Simulation summary

PBEsol gives Pt5PdGe3 in No. 38 an a-axis length of 3.545 angstrom, a length of lattice vector b of 11.56 angstrom, a cell length c of 6.662 angstrom, a D_calc of 15.81 g/cc, a ⟨dNN⟩ of 2.501 angstrom and a smallest interatomic separation of 2.442 angstrom. PBE gives Cs2SnBr2I4 in I4/mmm an a-axis length of 8.376 angstrom and a cell length c of 11.77 angstrom.